Simulation summary

Q: What does r2SCAN-D4//ωB97X-D3(BJ) give for the gas-phase dissociative electron attachment e⁻ + PCl2(OtBu) → PCl(OtBu)⁻ + Cl (remark: not checked against measurements)?
A: The thermochemical threshold at 0 K is 2.49 eV.

Q: What does DFT (r2SCAN) give for an O atom (bonded to 2 In and 1 Ga; to 1 In, 1 Ga and 1 Zn without the defect; 3.19 Å from the defect) at an O vacancy (charge +2; the missing O was bonded to 2 In and 2 Zn; nearest metals In at 2.0 Å, Zn at 2.2 Å, Zn at 2.3 Å, Ga at 3.4 Å and Ga at 3.8 Å) in InGaZnO4 (amorphous, low density, 5.24 g/cm³) (remark: such values missed their lab check; a learned potential made the glass; includes a lasting rearrangement of the glass)?
A: The ¹⁷O quadrupole coupling constant (C_Q) is 4.34 MHz and the quadrupolar asymmetry parameter η_Q is 0.47.